DFT results

Formula & Case & Method & Remark & Result \\
\hline
P replacing Al at the coincidence heterointerface of RuAl(110) and the Ta-terminated (0001) face of WC-prototype TaN & areal solute density 1/1.51 nm⁻², commensurate 6:10 surface cells, θ = 24.7°, ε(TaN) = 1.6%, -0.5% & GGA-PBEsol & the same calculation in r2SCAN missed its lab check; an idealized interface, with no sites tried inside the TaN; the conductor would break within itself first & ΔW_sep per solute atom (Rice-Wang), solute on the RuAl fracture surface, negative for embrittlement -0.01 eV \\
isolated Ni adatom at the B-type step (triangular microfacet) on Au(111) & - & GGA-PBEsol & the same calculation in r2SCAN+rVV10 missed its lab check on barriers; the adatom is metastable, as it's lower once it enters or rearranges the surface & diffusion barrier for hops on the terrace above the step 0.127 eV; diffusion barrier for hopping along the lower step edge 0.392 eV; step-descent barrier by hopping, from the upper step edge 0.628 eV; Ehrlich-Schwoebel (ES) barrier, hopping mechanism, as descent saddle minus terrace saddle 0.383 eV; step-descent barrier by exchange, from the upper step edge 0.221 eV; ESB for descent by exchange (descent transition state relative to terrace transition state) -0.024 eV \\
the reaction SiH2Cl2* → SiHCl2* + H* on Co/Si-terminated CoSi(100) precovered with 4.3 PF3 per nm² & 1.17 nm² cell & harmonic transition-state theory on RPBE//rev-vdW-DF2 & the reactant is unbound in this method, so this means little & base-10 logarithm of the forward reaction rate constant in s⁻¹ at 200 °C 10.2; base-10 logarithm of the forward reaction rate constant in s⁻¹ at 300 °C 10.7; base-10 logarithm of the forward reaction rate constant in s⁻¹ at 400 °C 11.0 \\
a single Ge adatom on diamond(111), with one H on each top C atom & - & transition-state theory on PBEsol with r2SCAN+rVV10's prefactor & the same calculation in r2SCAN+rVV10 missed its lab check on barriers; only a scale, as the barrier is under 3 kT & k_hop per path along the easiest direction (T = 25 °C) 2.1e+11 s⁻¹; k_hop per path along the easiest direction (T = 100 °C) 3e+11 s⁻¹; k_hop per path along the easiest direction (T = 250 °C) 4.5e+11 s⁻¹; k_hop per path along the easiest direction (T = 400 °C) 5.6e+11 s⁻¹ \\
amorphous Ga-Zn oxide (Ga:Zn = 5:1) & O atom (bonded to 3 Ga at 1.83 to 1.89 Å) (the higher in coupling of 2 such), defect-free, quenched sample 6 & r²SCAN & such values missed their lab check; a learned potential made the glass & C_Q(¹⁷O) 6.13 MHz; quadrupolar asymmetry parameter η_Q 0.49 \\
an extra H atom in amorphous W2C & mean over cells, without zero-point energy & PBEsol on rescaled r2SCAN geometries & not checked against measurements; a learned potential made the glass & solution energy E_s per dissolved atom at the energetically preferred site, from H2 gas -0.26 eV \\
first intermediate in the aqueous cleavage of the Si-As bond of SiH2(OH)-AsH2 (a cluster model of arsenic-doped silicon) by F⁻ with NH4⁺ & 3 further explicit waters, etchant at 1 mol/L, its parts already together, associative path; at this point: adduct & ωB97M-V/SMD//B3LYP-D4 & - & Wiberg bond order between the central Si and the leaving As 0.90; IAO charge on the central Si atom 1.03 e; IAO charge on the leaving As -0.16 e; Si–F Wiberg index for the newly created bond 0.37 \\
a-In-Ga-O (cation ratio In:Ga = 2:1) & O atom (bonded to 3 In and 1 Ga; 2.67 Å from the defect) at an O vacancy holding one H (charge +1; as H on metal; the missing O was bonded to 4 In; nearest metals In at 2.2 Å, In at 2.2 Å, In at 2.4 Å, In at 2.6 Å and In at 3.6 Å) & LAK on r2SCAN geometries & such values missed their lab check; a learned potential made the glass & C_Q(¹⁷O) 2.77 MHz \\